Task: estimate the HSE06 ΔSCF on r²SCAN+rVV10 geometries result for a surface Zr atom (bonded to 6 O, and to Cl of the adsorbate; 1.3 Å below the adsorbate-free surface's top heavy atom) beside reacted HCl (split into Cl (on Zr) and H (on O)) on pristine monoclinic ZrO2(-111) (coverage 0.75 per nm²) (remark: its lab check passed, but had no case like this; its calibration, in a metal, may not carry over; other products may be lower; less sure for a transition metal in a compound).
Answer: Zr 3d5/2 core-level binding energy (CLBE, from the surface's pre-adsorption vacuum level, aligned to one measured peak) 186.83 eV